Computed values

Calculations on a B atom (in BClHO; bonded to O and Cl, and to O of the surface) of the adsorbed product of the step O-BCl2* + H2O → O-BCl(OH)* + HCl (earlier: BCl3 binds at O-H and loses Cl as HCl) on amorphous InGaZnO4 surface at a coverage of 6.9 OH per nm² (at a coverage of 0.86/nm²) with HSE06 ΔSCF on r2SCAN+rVV10 geometries (remark: not checked against measurements; one small patch, and a learned potential made the glass; the surface is metastable, as it has a lower form; the product may have lower forms) yield a B 1s CLS relative to B coordinated to 3 Cl in an isolated BCl3 molecule of -3.20 eV.
Calculations on a B atom (in BF2; bonded to 2 F, and to N of the surface) of reacted BF3 (split into BF2 (on Al and N) and F (on Al)) on clean AlN(10-10) slab (at a coverage of 1.08/nm²) with HSE06 ΔSCF on r2SCAN+rVV10 geometries (remark: not checked against measurements; other products may be lower; less sure, as electrons probably drifted into a level that the hole pulls down) yield a B 1s CLS relative to B coordinated to 3 F in an isolated BF3 molecule of -3.73 eV.
Calculations on a B atom (bonded to 3 Cl, and to O of the surface) of intact adsorbed BCl3 on hydroxylated m-ZrO2(-111) at a bridging OH coverage of 4.5 nm⁻² (at a coverage of 0.75/nm²) with PBEsol ΔSCF on r2SCAN+rVV10 geometries (remark: not checked against measurements; a bond of the surface opens) yield a B 1s CLS relative to B coordinated to 3 Cl in an isolated BCl3 molecule of -2.00 eV.
Calculations on Al on B's site next to N on B's site in h-BN (space group P63/mmc) (at the measured lattice, charge +2, atom: B with 3 N at 1.41 to 1.51 Å, 2.5 Å from the defect) with r2SCAN ΔSCF (remark: such values missed their lab check, which had only other elements) yield a ΔBE(B 1s) vs. defect-free bulk of 2.48 eV, an initial-state contribution to the B 1s core-level shift relative to the perfect crystal of 2.64 eV and a final-state term of the B 1s CLS (referenced to the defect-free bulk) of -0.16 eV.
With HSE06 ΔSCF on r2SCAN+rVV10 geometries, we obtain for a B atom (in B2H6; bonded to 4 H) of reacted B2H6 (rearranged) on fluorinated wurtzite ZnO(10-10) with 11.9 F per nm² (at a coverage of 0.75/nm²) (remark: not checked against measurements; the surface is metastable, as it has a lower form; other products may be lower) a B 1s binding energy shift relative to B bonded to 4 H and B in gas-phase B2H6 of -1.80 eV.